{"formula": "trigonal VSeTe", "sg": "No. 156", "xc": "MN15-L", "net moment [μB per atom]": 0.43}
{"formula": "tetragonal Cu2CoGaSe4", "sg": "No. 121", "xc": "v2-sregTM", "net moment [μB per atom]": 0.28}
{"formula": "orthorhombic TiCuAl", "sg": "No. 74", "xc": "OFR2", "net moment [μB per atom]": 0.41}
{"formula": "rhombohedral CoPd5", "sg": "No. 155", "xc": "TASK", "remark": "doubtful: the run may have ended in a false, metastable or unconverged electronic or spin state", "net moment [μB per atom]": 0.65}
{"formula": "orthorhombic Fe5Co6Pb", "sg": "No. 71", "case": "fixed Fe5Co6Ga cell", "xc": "PBEsol", "net moment [μB per atom]": 1.87}
{"formula": "hexagonal Co3Fe", "sg": "No. 194", "xc": "TPSS", "net moment [μB per atom]": 1.82}
{"formula": "cubic Mn2FeAs", "sg": "No. 216", "case": "+1% uniaxial deformation along [111]", "xc": "OFR2", "remark": "doubtful", "net moment [μB per atom]": 0.75}
{"formula": "Sr2ZrIrO6", "sg": "C2/m", "xc": "HSE06", "net moment [μB per atom]": 0.10}
{"formula": "ZrRuCoAl", "sg": "F-43m", "case": "on the lattice of ZrRuCoGa", "xc": "r2SCAN", "net moment [μB per atom]": 0.00}
{"formula": "tetragonal NdScAs", "sg": "No. 139", "xc": "r2SCAN", "remark": "doubtful: the cell isn't fully relaxed", "net moment [μB per atom]": 1.66}
{"formula": "orthorhombic KU2S6", "sg": "No. 71", "xc": "PBEsol", "remark": "doubtful: the k-mesh, or the interpolation on it, may be too coarse", "net moment [μB per atom]": 0.39}
{"formula": "Sr2CrSbO6", "sg": "C2/m", "case": "spins up-up-down", "xc": "PBEsol+U", "net moment [μB per atom]": 0.10}
{"formula": "tetragonal Co4PtPd2Ni3", "sg": "No. 99", "xc": "r2SCAN", "net moment [μB per atom]": 1.09}
{"formula": "FeAl5", "sg": "P-62m", "xc": "SCAN+rVV10", "net moment [μB per atom]": 0.14}
{"formula": "Nb2RuIrO8", "sg": "Imm2", "case": "+1.5% biaxial strain in the (001) plane", "xc": "r2SCAN", "net moment [μB per atom]": 0.08}
{"formula": "tetragonal Cs2NaVClF5", "sg": "No. 107", "case": "spins antiparallel between neighbouring (101) planes", "xc": "MVS", "net moment [μB per atom]": 0.00}
{"formula": "K2MnCl4Br2", "sg": "I4/mmm", "case": "+2.4% uniaxial strain along [001]", "xc": "N12", "net moment [μB per atom]": 0.33}
{"formula": "ScMnAsO", "sg": "P4/nmm", "case": "spins parallel", "xc": "SCAN+rVV10", "remark": "doubtful", "net moment [μB per atom]": 0.49}
{"formula": "monoclinic V2InO6", "sg": "No. 12", "case": "(001) plane strained biaxially by +0.75%", "xc": "HSE06", "net moment [μB per atom]": 0.11}
{"formula": "FePdNi", "sg": "Imm2", "xc": "rMS-RPBEl", "net moment [μB per atom]": 1.32}
{"formula": "monoclinic LiFeI4", "sg": "No. 10", "case": "spins antiparallel between neighbouring (010) planes", "xc": "r²SCAN+rVV10", "net moment [μB per atom]": 0.00}
{"formula": "tetragonal FePd4Ni4", "sg": "No. 139", "case": "(110) plane strained biaxially by +3%", "xc": "BEEF-vdW", "net moment [μB per atom]": 0.78}
{"formula": "orthorhombic MnAlGe", "sg": "No. 59", "case": "↑↓↑↓ spin order", "xc": "HSE06", "net moment [μB per atom]": 0.00, "expt.": "MnAlGe (Cu2Sb type, P4/nmm): saturation moment per atom = 0.567 μB"}
{"formula": "tetragonal YUO4", "sg": "No. 123", "case": "(001) plane strained biaxially by +0.8%", "xc": "PBEsol", "net moment [μB per atom]": 0.17}